First-principles data

Task: estimate the rev-vdW-DF2 result for the reaction MoO2I2(g) + 2 SiH4(g) → Mo(s) + 2 SiO(g) + 4 H2(g) + 2 I(g) (remark: this method missed its lab check, putting depositions too far uphill).
Answer: ΔE_elec of reaction 5.44 eV, free energy change of the reaction at 200 °C, 1 bar of each gas 2.49 eV, free energy change of the reaction at 300 °C, 1 bar of each gas 1.91 eV and free energy change of the reaction at 400 °C, 1 bar of each gas 1.33 eV

Task: estimate the optB88-vdW//rev-vdW-DF2 result for the reaction Ru(C2H5)Cp(CO)2(g) + 7 HCOOH(g) → Ru(s) + 16 CO(g) + 12 H2(g) (remark: this method missed its lab check, putting depositions too far uphill).
Answer: ΔE_elec of reaction 17.82 eV, free energy change of the reaction at 200 °C, 1 bar of each gas 1.43 eV, free energy change of the reaction at 300 °C, 1 bar of each gas -1.33 eV and free energy change of the reaction at 400 °C, 1 bar of each gas -4.09 eV

Task: estimate the r2SCAN+rVV10//rev-vdW-DF2 result for the reaction NbCp(CO)4(g) + Si2H6(g) → NbSi2(s) + 5/3 CH3CCH(g) + 4 CO(g) + 13/6 H2(g) (remark: this method missed its lab check, putting depositions too far uphill).
Answer: ΔE_elec of reaction 4.22 eV, free energy change of the reaction at 200 °C, 1 bar of each gas 0.08 eV, free energy change of the reaction at 300 °C, 1 bar of each gas -0.72 eV and free energy change of the reaction at 400 °C, 1 bar of each gas -1.51 eV

Q: What does RPBE//rev-vdW-DF2 give for the reaction 1/3 Al(C2H5)3(g) + IrCl(CO)3(g) → Ir(s) + 1/3 AlCl3(g) + 1/2 C2H4(g) + 1/2 C2H6(g) + 3 CO(g) (remark: this method missed its lab check, putting depositions too far uphill)?
A: The ΔE_elec of reaction is 1.04 eV, the free energy change of the reaction at 200 °C, 1 bar of each gas is -1.03 eV, the free energy change of the reaction at 300 °C, 1 bar of each gas is -1.43 eV and the free energy change of the reaction at 400 °C, 1 bar of each gas is -1.81 eV.